First-principles data

Formula	Symmetry	Case	Method	Remark	Net spin moment of the cell [μB]	Largest spin moment on one atom [μB]
SnSi5C6	No. 157	Fe atom occupying a Si lattice site (Fe_Si) (site 2 of 2), sublattice concentration 1/15	DFT-PBE	doubtful: the moment doesn't fit the electron count, so bands are partly filled on this k-mesh	2.221	1.930
Si2GeO6	No. 5	neutral Si monovacancy (V_Si), 36-atom simulation cell	DFT-PBE	-	2	0.545
AlBNP	No. 187	neutral P monovacancy (V_P), 48-atom supercell, +1.5% in-plane biaxial strain, (0001)-oriented in the ordered crystal's frame	PBE+D3(BJ)	-	1	0.303
Al4N3P	No. 6	neutral Al monovacancy (V_Al) (site 1 of 4), 32-atom supercell, +1.5% in-plane biaxial strain, (001)-oriented in the ordered crystal's frame	DFT (LDA)	doubtful: the moment doesn't fit the electron count, so bands are partly filled on this k-mesh	0.778	0.102
monoclinic AlGaO3	-	Zn atom occupying an Al lattice site (Zn_Al), Zn doping level: 25%	DFT-PBE	-	1	0.179
ordered Ge0.1Si0.9	No. 8	neutral Si monovacancy (V_Si) (site 8 of 9), 30-atom simulation cell	DFT (r2SCAN)	-	2.001	0.178
3C-carborundum	-	P atom occupying a C lattice site (P_C), sublattice concentration 1/16	DFT-PBEsol	doubtful	0.319	0.002
BaPbS2	No. 166	Sb atom occupying a S lattice site (Sb_S), sublattice concentration 1/14	DFT-PBE	-	0.998	0.510
LiH2N	No. 70	Si atom occupying a N lattice site (Si_N), Si doping level: 25%	DFT-PBEsol	-	1	0.236
ScAlO3	R32	Ge substituting for Al, 1 in 8	DFT (r2SCAN)	-	0.999	0.325
MgZnSn2O6	R3	In substituting for Sn (site 2 of 2), 1 in 8	DFT-PBEsol	-	0.998	0.073
ilmenite-type LiAsO3	R-3	Sn substituting for As, 25% Sn	DFT-PBE	-	0.999	0.154
ordered Mg0.75Zn0.25O	No. 221	In atom occupying a Mg lattice site (In_Mg), sublattice concentration 1/12	DFT (LDA)	doubtful	0.000	0.000
CrSiTe3 (chromium silicon tritelluride)	No. 148	Ga atom occupying a Si lattice site (Ga_Si), sublattice concentration 1/6	PBE+rVV10L+U	doubtful: the moment doesn't fit the electron count, so bands are partly filled on this k-mesh	18.13	3.594
V2AlO4	No. 141	neutral Al-on-vanadium antisite (Al_V), 28-atom simulation cell	DFT-PBEsol	-	1.965	2.252
demicheleite-(I) (bismuth thioiodide)	-	P atom occupying a S lattice site (P_S), sublattice concentration 1/8	DFT (LDA)	-	0.999	0.540